When trigonal EuZn$_{2}$As$_{2}$ in P-3m1 is calculated with GGA-PBE, the formation energy is -0.7 eV per atom. We ran GGA-PBE on tetragonal In$_{4}$GaPAs$_{4}$ in I4mm and found that its volume is 23 Å³ per atom. When trigonal LaScAl$_{2}$O$_{6}$ in P-3m1 (under biaxial strain of +1% in the (10-10) plane, other dimensions fixed) is calculated with GGA-PBE, the average nearest-neighbour interatomic distance is 1.957 angstrom, the minimum distance from La to its nearest neighbors is 2.373 angstrom and the d$_{max}$ from La to its first coordination shell is 2.375 angstrom. When cubic indium nitride ((111) plane strained biaxially by +2%) is calculated with GFN1-xTB (tight binding), the E$_{strained}$ − E$_{unstrained}$ is 5.372 meV per atom and the average in-plane stress (tensile positive) is 2.542 GPa. We ran DFT-LDA on a two-dimensional (2D) nanosheet of ordered Hf$_{0.5}$Zr$_{0.5}$Se$_{5}$ (isotropic in-plane strain of -0.5%) and found that its average nearest-neighbour interatomic distance is 2.532 angstrom, its thickness between the outermost atoms is 5.038 angstrom, its minimum distance from Hf to its nearest neighbors is 2.670 angstrom and its d$_{max}$ from Hf to its first coordination shell is 2.701 angstrom. When tetragonal Na$_{2}$Hf$_{2}$O$_{5}$ in P4/mmm is calculated with GGA-PBE, the volume is 14 Å³ per atom. We ran PET-MAD-S 1.6 (machine-learned potential) on rocksalt titanium carbide (constrained to the TiN lattice) and found that its longitudinal wave speed c$_{L}$ in a polycrystal is 10.63 km/s, its polycrystalline shear wave velocity is 6.258 km/s and its elastic-constant Debye temperature T$_{D}$ is 973.7 K. When unstrained TiC (Fm-3m) is measured, the longitudinal speed of sound is 10.09 km/s (ceramic, 96% dense, pulse-echo ultrasonic), the transverse speed of sound is 6.1 km/s (ceramic, 96% dense, pulse-echo ultrasonic) and the Debye temperature is 923 K. We ran GGA-PBE on wurtzite ZnSe in P63mc (-2% biaxial strain in the (0001) plane) and found that its E$_{strained}$ − E$_{unstrained}$ is 7.763 meV per atom and its average in-plane stress (tensile positive) is -2.557 GPa.